Relaxed structures from a DFT study of an adlayer of CN on Al/Cu-terminated η2-CuAl(001) (axes b < c < a)

They can include metastable forms and reference structures, such as a clean host or a free molecule. Learned potentials proposed many of the starting structures, and made any amorphous part.

A slab (Al60C6Cu55N6), relaxed in rev-vdW-DF2 with the first 80 atoms held:
127
Lattice="11.861 0 0 -5.7262 10.3872 0 0 0 27.5" pbc="T T F"
Al 3.222 1.439 6
Cu 5.719 1.651 6.026
Al -0.295 3.516 6
Cu 2.202 3.728 6.026
Al 8.048 5.594 6
Cu -1.315 5.806 6.026
Al 4.531 7.671 6
Cu 7.028 7.883 6.026
Al 1.013 9.749 6
Cu 3.511 9.961 6.026
Al 8.217 1.863 6.053
Al 4.699 3.94 6.053
Al 1.182 6.018 6.053
Al -2.335 8.095 6.053
Al 6.008 10.173 6.053
Cu 1.074 1.818 7.314
Cu 9.417 3.895 7.314
Cu 5.9 5.973 7.314
Cu 2.382 8.05 7.314
Cu -1.135 10.128 7.314
Cu 10.333 1.429 7.399
Cu 6.815 3.507 7.399
Cu 3.298 5.584 7.399
Cu -0.219 7.662 7.399
Cu -3.737 9.739 7.399
Al 5.745 1.694 8.638
Al 2.228 3.772 8.638
Al -1.29 5.849 8.638
Al 7.054 7.926 8.638
Al 3.536 10.004 8.638
Al 2.954 0.985 8.86
Al -0.563 3.063 8.86
Al 7.78 5.14 8.86
Al 4.263 7.217 8.86
Al 0.745 9.295 8.86
Al 0.163 0.276 9.083
Al 8.507 2.353 9.083
Al 4.989 4.431 9.083
Al 1.472 6.508 9.083
Al -2.046 8.586 9.083
Cu 7.436 0.541 10.321
Cu 3.919 2.618 10.321
Cu 0.401 4.696 10.321
Cu -3.116 6.773 10.321
Cu 5.227 8.851 10.321
Cu 4.834 0.152 10.406
Cu 1.317 2.229 10.406
Cu -2.201 4.307 10.406
Cu 6.143 6.384 10.406
Cu 2.625 8.462 10.406
Al 9.552 0.107 11.668
Cu 0.189 0.319 11.694
Al 2.686 0.531 11.72
Al 6.035 2.185 11.668
Cu 8.532 2.397 11.694
Al -0.832 2.608 11.72
Al 2.517 4.262 11.668
Cu 5.015 4.474 11.694
Al 7.512 4.686 11.72
Al -1 6.34 11.668
Cu 1.497 6.551 11.694
Al 3.995 6.763 11.72
Al -4.518 8.417 11.668
Cu -2.02 8.629 11.694
Al 0.477 8.841 11.72
Cu 7.404 0.486 12.982
Cu 3.886 2.564 12.982
Cu 0.369 4.641 12.982
Cu -3.148 6.718 12.982
Cu 5.195 8.796 12.982
Cu 4.802 0.097 13.067
Cu 1.284 2.175 13.067
Cu -2.233 4.252 13.067
Cu 6.111 6.33 13.067
Cu 2.593 8.407 13.067
Al 0.214 0.362 14.305
Al 8.557 2.44 14.305
Al 5.04 4.517 14.305
Al 1.523 6.595 14.305
Al -1.995 8.672 14.305
Al -1.254 5.904 14.537
Al 5.755 1.739 14.582
Al 2.23 3.803 14.569
Al 7.043 7.976 14.576
Al 3.545 10.052 14.564
Al 2.958 0.991 14.674
Al -0.562 3.076 14.667
Al 4.261 7.246 14.675
Al 0.747 9.313 14.671
Al 7.794 5.172 14.758
Cu 10.283 1.28 16.011
Cu 6.774 3.363 16.031
Cu 3.226 5.445 15.985
Cu -0.279 7.519 16.012
Cu -3.794 9.578 16.038
Cu 7.651 0.938 16.079
Cu 4.123 3.007 16.069
Cu 0.63 5.087 16.062
Cu -2.914 7.156 16.054
Cu 5.437 9.248 16.072
Cu 3.029 1.099 17.136
Cu -0.472 3.183 17.131
Cu 0.828 9.411 17.139
Cu 4.391 7.305 17.151
Cu 7.886 5.234 17.273
Al 0.53 0.896 17.44
Al 5.317 5.018 17.388
Al 1.869 7.134 17.394
Al -1.67 9.194 17.446
Al 5.51 1.283 17.515
Al 8.912 2.936 17.453
Al 2.007 3.373 17.515
Al -1.465 5.45 17.455
Al 3.317 9.574 17.474
Al 6.816 7.522 17.601
C 9.028 0.695 18.896
C 5.388 3.566 18.854
C 1.917 5.676 18.863
C -1.502 6.964 18.859
C 6.794 9.096 18.911
N 8.863 1.84 19.128
N 5.564 2.434 19.143
N 2.08 4.539 19.141
C 7.549 5.806 19.071
N -1.695 8.098 19.124
N -5.263 10.236 19.148
N 7.305 6.205 20.15

A slab (Al60C6Cu55N6), relaxed in rev-vdW-DF2 with the first 80 atoms held:
127
Lattice="11.861 0 0 -5.7262 10.3872 0 0 0 27.5" pbc="T T F"
Al 3.222 1.439 6
Cu 5.719 1.651 6.026
Al -0.295 3.516 6
Cu 2.202 3.728 6.026
Al 8.048 5.594 6
Cu -1.315 5.806 6.026
Al 4.531 7.671 6
Cu 7.028 7.883 6.026
Al 1.013 9.749 6
Cu 3.511 9.961 6.026
Al 8.217 1.863 6.053
Al 4.699 3.94 6.053
Al 1.182 6.018 6.053
Al -2.335 8.095 6.053
Al 6.008 10.173 6.053
Cu 1.074 1.818 7.314
Cu 9.417 3.895 7.314
Cu 5.9 5.973 7.314
Cu 2.382 8.05 7.314
Cu -1.135 10.128 7.314
Cu 10.333 1.429 7.399
Cu 6.815 3.507 7.399
Cu 3.298 5.584 7.399
Cu -0.219 7.662 7.399
Cu -3.737 9.739 7.399
Al 5.745 1.694 8.638
Al 2.228 3.772 8.638
Al -1.29 5.849 8.638
Al 7.054 7.926 8.638
Al 3.536 10.004 8.638
Al 2.954 0.985 8.86
Al -0.563 3.063 8.86
Al 7.78 5.14 8.86
Al 4.263 7.217 8.86
Al 0.745 9.295 8.86
Al 0.163 0.276 9.083
Al 8.507 2.353 9.083
Al 4.989 4.431 9.083
Al 1.472 6.508 9.083
Al -2.046 8.586 9.083
Cu 7.436 0.541 10.321
Cu 3.919 2.618 10.321
Cu 0.401 4.696 10.321
Cu -3.116 6.773 10.321
Cu 5.227 8.851 10.321
Cu 4.834 0.152 10.406
Cu 1.317 2.229 10.406
Cu -2.201 4.307 10.406
Cu 6.143 6.384 10.406
Cu 2.625 8.462 10.406
Al 9.552 0.107 11.668
Cu 0.189 0.319 11.694
Al 2.686 0.531 11.72
Al 6.035 2.185 11.668
Cu 8.532 2.397 11.694
Al -0.832 2.608 11.72
Al 2.517 4.262 11.668
Cu 5.015 4.474 11.694
Al 7.512 4.686 11.72
Al -1 6.34 11.668
Cu 1.497 6.551 11.694
Al 3.995 6.763 11.72
Al -4.518 8.417 11.668
Cu -2.02 8.629 11.694
Al 0.477 8.841 11.72
Cu 7.404 0.486 12.982
Cu 3.886 2.564 12.982
Cu 0.369 4.641 12.982
Cu -3.148 6.718 12.982
Cu 5.195 8.796 12.982
Cu 4.802 0.097 13.067
Cu 1.284 2.175 13.067
Cu -2.233 4.252 13.067
Cu 6.111 6.33 13.067
Cu 2.593 8.407 13.067
Al 0.214 0.362 14.305
Al 8.557 2.44 14.305
Al 5.04 4.517 14.305
Al 1.523 6.595 14.305
Al -1.995 8.672 14.305
Al 5.774 1.747 14.542
Al 3.604 10.05 14.53
Al 2.261 3.804 14.552
Al -1.257 5.877 14.581
Al 7.098 7.944 14.581
Al 2.964 1 14.675
Al -0.557 3.068 14.669
Al 7.795 5.147 14.674
Al 4.275 7.228 14.668
Al 0.766 9.324 14.76
Cu 10.232 1.3 16.023
Cu 6.722 3.38 16.018
Cu 3.213 5.448 16.004
Cu -0.316 7.55 16.019
Cu -3.838 9.624 16.012
Cu 7.672 0.9 16.06
Cu 4.154 3.001 16.052
Cu 0.643 5.066 16.063
Cu -2.857 7.154 16.101
Cu 5.487 9.215 16.065
Cu -0.483 3.177 17.132
Cu 7.853 5.258 17.136
Cu 4.346 7.323 17.136
Cu 3.071 1.085 17.152
Cu 0.843 9.41 17.28
Al 0.547 0.902 17.447
Al 8.877 2.97 17.446
Al 5.346 5.033 17.447
Al 1.859 7.098 17.393
Al 5.508 1.355 17.473
Al 2.002 3.367 17.461
Al -1.527 5.442 17.519
Al 6.814 7.516 17.52
Al -1.674 9.212 17.5
Al 3.336 9.588 17.451
C 6.872 2.022 18.862
C 3.334 4.069 18.882
C 0.558 6.428 18.859
C -3.008 8.534 18.904
C 4.643 10.307 18.881
N 11.452 0.324 19.12
N 7.962 2.386 19.133
N 4.421 4.455 19.141
N -0.519 6.027 19.132
C 0.251 9.506 19.097
N -4.088 8.13 19.152
N -0.163 9.556 20.196

A slab (Al60C6Cu55N6), relaxed in rev-vdW-DF2 with the first 80 atoms held:
127
Lattice="11.861 0 0 -5.7262 10.3872 0 0 0 27.5" pbc="T T F"
Al 3.222 1.439 6
Cu 5.719 1.651 6.026
Al -0.295 3.516 6
Cu 2.202 3.728 6.026
Al 8.048 5.594 6
Cu -1.315 5.806 6.026
Al 4.531 7.671 6
Cu 7.028 7.883 6.026
Al 1.013 9.749 6
Cu 3.511 9.961 6.026
Al 8.217 1.863 6.053
Al 4.699 3.94 6.053
Al 1.182 6.018 6.053
Al -2.335 8.095 6.053
Al 6.008 10.173 6.053
Cu 1.074 1.818 7.314
Cu 9.417 3.895 7.314
Cu 5.9 5.973 7.314
Cu 2.382 8.05 7.314
Cu -1.135 10.128 7.314
Cu 10.333 1.429 7.399
Cu 6.815 3.507 7.399
Cu 3.298 5.584 7.399
Cu -0.219 7.662 7.399
Cu -3.737 9.739 7.399
Al 5.745 1.694 8.638
Al 2.228 3.772 8.638
Al -1.29 5.849 8.638
Al 7.054 7.926 8.638
Al 3.536 10.004 8.638
Al 2.954 0.985 8.86
Al -0.563 3.063 8.86
Al 7.78 5.14 8.86
Al 4.263 7.217 8.86
Al 0.745 9.295 8.86
Al 0.163 0.276 9.083
Al 8.507 2.353 9.083
Al 4.989 4.431 9.083
Al 1.472 6.508 9.083
Al -2.046 8.586 9.083
Cu 7.436 0.541 10.321
Cu 3.919 2.618 10.321
Cu 0.401 4.696 10.321
Cu -3.116 6.773 10.321
Cu 5.227 8.851 10.321
Cu 4.834 0.152 10.406
Cu 1.317 2.229 10.406
Cu -2.201 4.307 10.406
Cu 6.143 6.384 10.406
Cu 2.625 8.462 10.406
Al 9.552 0.107 11.668
Cu 0.189 0.319 11.694
Al 2.686 0.531 11.72
Al 6.035 2.185 11.668
Cu 8.532 2.397 11.694
Al -0.832 2.608 11.72
Al 2.517 4.262 11.668
Cu 5.015 4.474 11.694
Al 7.512 4.686 11.72
Al -1 6.34 11.668
Cu 1.497 6.551 11.694
Al 3.995 6.763 11.72
Al -4.518 8.417 11.668
Cu -2.02 8.629 11.694
Al 0.477 8.841 11.72
Cu 7.404 0.486 12.982
Cu 3.886 2.564 12.982
Cu 0.369 4.641 12.982
Cu -3.148 6.718 12.982
Cu 5.195 8.796 12.982
Cu 4.802 0.097 13.067
Cu 1.284 2.175 13.067
Cu -2.233 4.252 13.067
Cu 6.111 6.33 13.067
Cu 2.593 8.407 13.067
Al 0.214 0.362 14.305
Al 8.557 2.44 14.305
Al 5.04 4.517 14.305
Al 1.523 6.595 14.305
Al -1.995 8.672 14.305
Al 2.255 3.841 14.534
Al 7.071 7.963 14.537
Al 3.559 10.096 14.53
Al 2.956 0.991 14.648
Al 5.757 1.724 14.563
Al -1.277 5.894 14.553
Al 7.786 5.157 14.672
Al 0.754 9.312 14.653
Al -0.518 3.112 14.812
Al 4.252 7.247 14.807
Cu 4.167 2.989 16.035
Cu 6.762 3.362 15.998
Cu -0.32 7.536 15.989
Cu -3.801 9.565 15.987
Cu 7.637 0.966 16.059
Cu 10.286 1.292 16.051
Cu 0.622 5.108 16.138
Cu 3.213 5.417 16.087
Cu -2.908 7.153 16.057
Cu 5.424 9.207 16.079
Cu 3.015 1.09 17.092
Cu 7.862 5.25 17.147
Cu 0.818 9.431 17.098
Al 0.557 0.845 17.397
Cu -0.524 3.197 17.364
Al 2.136 3.379 17.41
Al 5.383 5.016 17.406
Al 1.726 7.127 17.374
Cu 4.355 7.313 17.38
Al -1.683 9.213 17.385
Al 3.275 9.639 17.397
Al 5.491 1.285 17.497
Al 8.833 2.946 17.469
Al -1.549 5.5 17.516
Al 6.869 7.531 17.481
C 8.982 0.693 18.892
C 5.402 3.572 18.89
C -1.635 7.779 18.878
C 6.818 9.042 18.9
C 0.528 3.496 18.976
C 3.294 7.052 19.003
N 8.791 1.83 19.147
N 5.546 2.428 19.141
N -5.218 10.19 19.122
N -1.475 6.641 19.152
N 1.638 3.719 19.347
N 2.174 6.84 19.35

A slab (Al60C7Cu55N7), relaxed in rev-vdW-DF2 with the first 80 atoms held:
129
Lattice="11.861 0 0 -5.7262 10.3872 0 0 0 27.5" pbc="T T F"
Al 3.222 1.439 6
Cu 5.719 1.651 6.026
Al -0.295 3.516 6
Cu 2.202 3.728 6.026
Al 8.048 5.594 6
Cu -1.315 5.806 6.026
Al 4.531 7.671 6
Cu 7.028 7.883 6.026
Al 1.013 9.749 6
Cu 3.511 9.961 6.026
Al 8.217 1.863 6.053
Al 4.699 3.94 6.053
Al 1.182 6.018 6.053
Al -2.335 8.095 6.053
Al 6.008 10.173 6.053
Cu 1.074 1.818 7.314
Cu 9.417 3.895 7.314
Cu 5.9 5.973 7.314
Cu 2.382 8.05 7.314
Cu -1.135 10.128 7.314
Cu 10.333 1.429 7.399
Cu 6.815 3.507 7.399
Cu 3.298 5.584 7.399
Cu -0.219 7.662 7.399
Cu -3.737 9.739 7.399
Al 5.745 1.694 8.638
Al 2.228 3.772 8.638
Al -1.29 5.849 8.638
Al 7.054 7.926 8.638
Al 3.536 10.004 8.638
Al 2.954 0.985 8.86
Al -0.563 3.063 8.86
Al 7.78 5.14 8.86
Al 4.263 7.217 8.86
Al 0.745 9.295 8.86
Al 0.163 0.276 9.083
Al 8.507 2.353 9.083
Al 4.989 4.431 9.083
Al 1.472 6.508 9.083
Al -2.046 8.586 9.083
Cu 7.436 0.541 10.321
Cu 3.919 2.618 10.321
Cu 0.401 4.696 10.321
Cu -3.116 6.773 10.321
Cu 5.227 8.851 10.321
Cu 4.834 0.152 10.406
Cu 1.317 2.229 10.406
Cu -2.201 4.307 10.406
Cu 6.143 6.384 10.406
Cu 2.625 8.462 10.406
Al 9.552 0.107 11.668
Cu 0.189 0.319 11.694
Al 2.686 0.531 11.72
Al 6.035 2.185 11.668
Cu 8.532 2.397 11.694
Al -0.832 2.608 11.72
Al 2.517 4.262 11.668
Cu 5.015 4.474 11.694
Al 7.512 4.686 11.72
Al -1 6.34 11.668
Cu 1.497 6.551 11.694
Al 3.995 6.763 11.72
Al -4.518 8.417 11.668
Cu -2.02 8.629 11.694
Al 0.477 8.841 11.72
Cu 7.404 0.486 12.982
Cu 3.886 2.564 12.982
Cu 0.369 4.641 12.982
Cu -3.148 6.718 12.982
Cu 5.195 8.796 12.982
Cu 4.802 0.097 13.067
Cu 1.284 2.175 13.067
Cu -2.233 4.252 13.067
Cu 6.111 6.33 13.067
Cu 2.593 8.407 13.067
Al 0.214 0.362 14.305
Al 8.557 2.44 14.305
Al 5.04 4.517 14.305
Al 1.523 6.595 14.305
Al -1.995 8.672 14.305
Al 2.248 3.845 14.541
Al -1.242 5.889 14.542
Al 7.074 7.956 14.547
Al 2.938 0.99 14.618
Al 5.762 1.718 14.562
Al 7.796 5.13 14.619
Al -0.56 3.064 14.664
Al 3.514 9.96 14.693
Al 4.268 7.246 14.761
Al 0.779 9.307 14.754
Cu 4.146 3.01 16.024
Cu 6.712 3.385 15.969
Cu -2.891 7.155 16.018
Cu -3.807 9.589 15.972
Cu 10.245 1.268 16.082
Cu 0.626 5.085 16.097
Cu 3.209 5.445 16.105
Cu -0.332 7.519 16.055
Cu 5.497 9.233 16.104
Cu 7.661 0.948 16.151
Cu 3.13 1.046 17.05
Cu -0.496 3.178 17.099
Cu 7.756 5.321 17.054
Al 0.66 0.901 17.32
Al 8.82 3.086 17.286
Cu 4.263 7.393 17.31
Cu 0.813 9.371 17.268
Al 2.015 3.264 17.356
Al -1.636 5.43 17.387
Al 5.552 1.288 17.493
Al 5.332 5.069 17.467
Al 6.787 7.547 17.484
Al -1.691 9.171 17.478
Al 1.58 6.31 18.035
Al 9.538 0.241 18.202
C 2.233 8.158 18.226
N 3.218 8.874 18.395
C 5.498 2.811 18.872
C -3.734 8.237 18.881
C 8.568 2.136 19.072
N 5.338 3.95 19.139
C 2.335 4.302 19.071
C -0.157 6.307 19.067
N -2.657 8.638 19.145
C 11.27 0.227 19.217
N -1.267 5.989 19.313
N 0.552 0.467 19.391
N 2.361 5.292 19.713
N 8.623 1.202 19.797

A slab (Al60C7Cu55N7), relaxed in rev-vdW-DF2 with the first 80 atoms held:
129
Lattice="11.861 0 0 -5.7262 10.3872 0 0 0 27.5" pbc="T T F"
Al 3.222 1.439 6
Cu 5.719 1.651 6.026
Al -0.295 3.516 6
Cu 2.202 3.728 6.026
Al 8.048 5.594 6
Cu -1.315 5.806 6.026
Al 4.531 7.671 6
Cu 7.028 7.883 6.026
Al 1.013 9.749 6
Cu 3.511 9.961 6.026
Al 8.217 1.863 6.053
Al 4.699 3.94 6.053
Al 1.182 6.018 6.053
Al -2.335 8.095 6.053
Al 6.008 10.173 6.053
Cu 1.074 1.818 7.314
Cu 9.417 3.895 7.314
Cu 5.9 5.973 7.314
Cu 2.382 8.05 7.314
Cu -1.135 10.128 7.314
Cu 10.333 1.429 7.399
Cu 6.815 3.507 7.399
Cu 3.298 5.584 7.399
Cu -0.219 7.662 7.399
Cu -3.737 9.739 7.399
Al 5.745 1.694 8.638
Al 2.228 3.772 8.638
Al -1.29 5.849 8.638
Al 7.054 7.926 8.638
Al 3.536 10.004 8.638
Al 2.954 0.985 8.86
Al -0.563 3.063 8.86
Al 7.78 5.14 8.86
Al 4.263 7.217 8.86
Al 0.745 9.295 8.86
Al 0.163 0.276 9.083
Al 8.507 2.353 9.083
Al 4.989 4.431 9.083
Al 1.472 6.508 9.083
Al -2.046 8.586 9.083
Cu 7.436 0.541 10.321
Cu 3.919 2.618 10.321
Cu 0.401 4.696 10.321
Cu -3.116 6.773 10.321
Cu 5.227 8.851 10.321
Cu 4.834 0.152 10.406
Cu 1.317 2.229 10.406
Cu -2.201 4.307 10.406
Cu 6.143 6.384 10.406
Cu 2.625 8.462 10.406
Al 9.552 0.107 11.668
Cu 0.189 0.319 11.694
Al 2.686 0.531 11.72
Al 6.035 2.185 11.668
Cu 8.532 2.397 11.694
Al -0.832 2.608 11.72
Al 2.517 4.262 11.668
Cu 5.015 4.474 11.694
Al 7.512 4.686 11.72
Al -1 6.34 11.668
Cu 1.497 6.551 11.694
Al 3.995 6.763 11.72
Al -4.518 8.417 11.668
Cu -2.02 8.629 11.694
Al 0.477 8.841 11.72
Cu 7.404 0.486 12.982
Cu 3.886 2.564 12.982
Cu 0.369 4.641 12.982
Cu -3.148 6.718 12.982
Cu 5.195 8.796 12.982
Cu 4.802 0.097 13.067
Cu 1.284 2.175 13.067
Cu -2.233 4.252 13.067
Cu 6.111 6.33 13.067
Cu 2.593 8.407 13.067
Al 0.214 0.362 14.305
Al 8.557 2.44 14.305
Al 5.04 4.517 14.305
Al 1.523 6.595 14.305
Al -1.995 8.672 14.305
Al 2.255 3.827 14.527
Al 5.759 1.729 14.56
Al -1.275 5.895 14.572
Al 7.044 7.981 14.566
Al 3.555 10.051 14.562
Al 2.958 0.991 14.655
Al -0.564 3.096 14.74
Al 4.262 7.243 14.667
Al 0.748 9.293 14.677
Al 7.794 5.179 14.755
Cu 7.639 0.919 16.044
Cu 10.289 1.267 16.034
Cu 4.142 3.002 16.023
Cu 6.747 3.368 15.998
Cu 3.224 5.449 15.983
Cu -3.799 9.592 16.007
Cu 0.606 5.084 16.055
Cu -2.919 7.174 16.061
Cu -0.286 7.491 16.076
Cu 5.448 9.239 16.072
Cu 3.006 1.135 17.108
Cu 4.387 7.307 17.136
Cu 0.818 9.415 17.135
Cu -0.448 3.136 17.211
Cu 7.94 5.211 17.261
Al 8.831 2.889 17.384
Al 2.069 3.399 17.426
Al 5.335 5.025 17.376
Al 1.875 7.125 17.441
Al -1.688 9.27 17.407
Al 0.551 0.851 17.483
Al 5.507 1.303 17.489
Al 3.317 9.573 17.457
Al 6.822 7.472 17.576
Al -1.483 5.648 17.712
C 5.388 3.572 18.839
C 2.058 4.903 18.839
C 8.985 0.693 18.87
C 6.821 9.014 18.918
C -1.644 7.277 18.954
N 8.777 1.834 19.082
N 5.548 2.438 19.126
C -0.859 4.289 19.061
C 7.598 5.723 19.073
N 1.88 6.034 19.128
N -5.22 10.157 19.147
N -1.841 8.416 19.2
N -0.458 3.296 19.561
N 7.366 6.08 20.17

A slab (Al60C7Cu55N7), relaxed in rev-vdW-DF2 with the first 80 atoms held:
129
Lattice="11.861 0 0 -5.7262 10.3872 0 0 0 27.5" pbc="T T F"
Al 3.222 1.439 6
Cu 5.719 1.651 6.026
Al -0.295 3.516 6
Cu 2.202 3.728 6.026
Al 8.048 5.594 6
Cu -1.315 5.806 6.026
Al 4.531 7.671 6
Cu 7.028 7.883 6.026
Al 1.013 9.749 6
Cu 3.511 9.961 6.026
Al 8.217 1.863 6.053
Al 4.699 3.94 6.053
Al 1.182 6.018 6.053
Al -2.335 8.095 6.053
Al 6.008 10.173 6.053
Cu 1.074 1.818 7.314
Cu 9.417 3.895 7.314
Cu 5.9 5.973 7.314
Cu 2.382 8.05 7.314
Cu -1.135 10.128 7.314
Cu 10.333 1.429 7.399
Cu 6.815 3.507 7.399
Cu 3.298 5.584 7.399
Cu -0.219 7.662 7.399
Cu -3.737 9.739 7.399
Al 5.745 1.694 8.638
Al 2.228 3.772 8.638
Al -1.29 5.849 8.638
Al 7.054 7.926 8.638
Al 3.536 10.004 8.638
Al 2.954 0.985 8.86
Al -0.563 3.063 8.86
Al 7.78 5.14 8.86
Al 4.263 7.217 8.86
Al 0.745 9.295 8.86
Al 0.163 0.276 9.083
Al 8.507 2.353 9.083
Al 4.989 4.431 9.083
Al 1.472 6.508 9.083
Al -2.046 8.586 9.083
Cu 7.436 0.541 10.321
Cu 3.919 2.618 10.321
Cu 0.401 4.696 10.321
Cu -3.116 6.773 10.321
Cu 5.227 8.851 10.321
Cu 4.834 0.152 10.406
Cu 1.317 2.229 10.406
Cu -2.201 4.307 10.406
Cu 6.143 6.384 10.406
Cu 2.625 8.462 10.406
Al 9.552 0.107 11.668
Cu 0.189 0.319 11.694
Al 2.686 0.531 11.72
Al 6.035 2.185 11.668
Cu 8.532 2.397 11.694
Al -0.832 2.608 11.72
Al 2.517 4.262 11.668
Cu 5.015 4.474 11.694
Al 7.512 4.686 11.72
Al -1 6.34 11.668
Cu 1.497 6.551 11.694
Al 3.995 6.763 11.72
Al -4.518 8.417 11.668
Cu -2.02 8.629 11.694
Al 0.477 8.841 11.72
Cu 7.404 0.486 12.982
Cu 3.886 2.564 12.982
Cu 0.369 4.641 12.982
Cu -3.148 6.718 12.982
Cu 5.195 8.796 12.982
Cu 4.802 0.097 13.067
Cu 1.284 2.175 13.067
Cu -2.233 4.252 13.067
Cu 6.111 6.33 13.067
Cu 2.593 8.407 13.067
Al 0.214 0.362 14.305
Al 8.557 2.44 14.305
Al 5.04 4.517 14.305
Al 1.523 6.595 14.305
Al -1.995 8.672 14.305
Al 2.245 3.845 14.539
Al -1.244 5.886 14.54
Al 2.94 0.992 14.619
Al 5.761 1.716 14.56
Al 7.795 5.13 14.617
Al 7.068 7.95 14.559
Al -0.559 3.062 14.664
Al 3.519 9.959 14.694
Al 4.27 7.245 14.762
Al 0.783 9.31 14.753
Cu 4.141 3.006 16.02
Cu 6.708 3.382 15.967
Cu -2.896 7.157 16.017
Cu -0.324 7.516 16.044
Cu -3.813 9.595 15.968
Cu 7.658 0.945 16.149
Cu 10.239 1.272 16.081
Cu 0.62 5.086 16.098
Cu 3.204 5.442 16.106
Cu 5.504 9.23 16.122
Cu 7.74 5.325 17.046
Cu 3.112 1.051 17.056
Cu -0.509 3.188 17.1
Al 0.646 0.909 17.324
Al 8.813 3.091 17.287
Cu 4.249 7.394 17.305
Cu 0.803 9.372 17.27
Al 2.007 3.269 17.354
Al -1.648 5.439 17.385
Al -1.688 9.176 17.429
Al 5.54 1.28 17.49
Al 5.32 5.058 17.463
Al 6.779 7.538 17.535
Al 1.561 6.303 18.04
Al 9.514 0.24 18.195
C 2.219 8.147 18.225
N 3.198 8.871 18.386
C 5.483 2.801 18.871
C -2.996 8.512 18.873
C 8.55 2.139 19.07
N 5.326 3.941 19.136
C 2.318 4.301 19.074
C -0.179 6.326 19.071
N -4.062 8.087 19.149
C 11.244 0.248 19.214
N -1.299 6.036 19.312
N 0.519 0.51 19.393
N 2.336 5.288 19.722
N 8.595 1.203 19.792

A slab (Al60C10Cu55N10), relaxed in rev-vdW-DF2 with the first 80 atoms held:
135
Lattice="11.861 0 0 -5.7262 10.3872 0 0 0 27.5" pbc="T T F"
Al 3.222 1.439 6
Cu 5.719 1.651 6.026
Al -0.295 3.516 6
Cu 2.202 3.728 6.026
Al 8.048 5.594 6
Cu -1.315 5.806 6.026
Al 4.531 7.671 6
Cu 7.028 7.883 6.026
Al 1.013 9.749 6
Cu 3.511 9.961 6.026
Al 8.217 1.863 6.053
Al 4.699 3.94 6.053
Al 1.182 6.018 6.053
Al -2.335 8.095 6.053
Al 6.008 10.173 6.053
Cu 1.074 1.818 7.314
Cu 9.417 3.895 7.314
Cu 5.9 5.973 7.314
Cu 2.382 8.05 7.314
Cu -1.135 10.128 7.314
Cu 10.333 1.429 7.399
Cu 6.815 3.507 7.399
Cu 3.298 5.584 7.399
Cu -0.219 7.662 7.399
Cu -3.737 9.739 7.399
Al 5.745 1.694 8.638
Al 2.228 3.772 8.638
Al -1.29 5.849 8.638
Al 7.054 7.926 8.638
Al 3.536 10.004 8.638
Al 2.954 0.985 8.86
Al -0.563 3.063 8.86
Al 7.78 5.14 8.86
Al 4.263 7.217 8.86
Al 0.745 9.295 8.86
Al 0.163 0.276 9.083
Al 8.507 2.353 9.083
Al 4.989 4.431 9.083
Al 1.472 6.508 9.083
Al -2.046 8.586 9.083
Cu 7.436 0.541 10.321
Cu 3.919 2.618 10.321
Cu 0.401 4.696 10.321
Cu -3.116 6.773 10.321
Cu 5.227 8.851 10.321
Cu 4.834 0.152 10.406
Cu 1.317 2.229 10.406
Cu -2.201 4.307 10.406
Cu 6.143 6.384 10.406
Cu 2.625 8.462 10.406
Al 9.552 0.107 11.668
Cu 0.189 0.319 11.694
Al 2.686 0.531 11.72
Al 6.035 2.185 11.668
Cu 8.532 2.397 11.694
Al -0.832 2.608 11.72
Al 2.517 4.262 11.668
Cu 5.015 4.474 11.694
Al 7.512 4.686 11.72
Al -1 6.34 11.668
Cu 1.497 6.551 11.694
Al 3.995 6.763 11.72
Al -4.518 8.417 11.668
Cu -2.02 8.629 11.694
Al 0.477 8.841 11.72
Cu 7.404 0.486 12.982
Cu 3.886 2.564 12.982
Cu 0.369 4.641 12.982
Cu -3.148 6.718 12.982
Cu 5.195 8.796 12.982
Cu 4.802 0.097 13.067
Cu 1.284 2.175 13.067
Cu -2.233 4.252 13.067
Cu 6.111 6.33 13.067
Cu 2.593 8.407 13.067
Al 0.214 0.362 14.305
Al 8.557 2.44 14.305
Al 5.04 4.517 14.305
Al 1.523 6.595 14.305
Al -1.995 8.672 14.305
Al 3.578 10.117 14.445
Al 5.786 1.791 14.459
Al 2.283 3.888 14.493
Al 7.102 7.883 14.625
Al 2.967 0.993 14.73
Al -0.538 3.07 14.667
Al -1.314 5.825 14.656
Al 0.727 9.346 14.723
Al 4.245 7.255 14.75
Al 7.885 5.169 14.89
Cu 10.234 1.291 15.972
Cu 4.085 2.979 15.982
Cu 0.664 5.094 16.05
Cu -0.305 7.512 15.993
Cu 5.416 9.262 15.996
Cu 7.675 0.975 16.07
Cu 6.706 3.335 16.07
Cu -3.897 9.604 16.057
Cu 3.307 5.389 16.183
Cu -2.866 7.177 16.24
Cu 5.939 5.792 16.347
Cu -0.62 3.262 17.109
Al -1.738 9.226 17.139
Cu 2.93 1.113 17.227
Al 1.87 7.165 17.216
Cu 0.849 9.473 17.197
Al 5.537 1.376 17.254
Cu 4.377 7.449 17.33
Al 3.335 9.655 17.314
Al 0.41 0.976 17.355
Al 1.849 3.341 17.371
Al 6.809 7.932 17.773
N 9.545 3.788 18.142
C -1.594 4.758 18.137
Al 7.965 2.774 18.214
Al -1.403 6.718 18.628
Al 4.445 5.436 18.66
C 3.964 1.389 18.808
C -0.153 9.209 18.765
C 8.986 0.388 19.011
C 1.072 6.55 18.962
C 6.535 9.571 18.994
N 0.21 0.323 19.248
N -1.166 8.669 19.157
N 5.042 1.609 19.27
N 7.513 6.98 19.346
C 4.246 7.471 19.26
N 8.587 1.415 19.421
N 2.013 3.634 19.386
C 6.784 3.904 19.395
C 2.94 4.36 19.373
N 5.879 4.628 19.543
C -3.212 6.747 19.509
N 0.172 6.32 19.692
N 4.149 7.027 20.354
